Computed values

Compound, Space group, Case, Functional, N↑ − N↓ in the atom's Voronoi cell [electrons]
diamond cubic Si, Fd-3m, "Ge_Si-C_i, charge -1, spin 1/2, about Cs symmetry, nucleus: Ge with 4 Si at 2.41 to 2.47 Å, part of the defect, 3.97 Å from the atom with the most spin", r²SCAN on HSE06 geometries, 0.002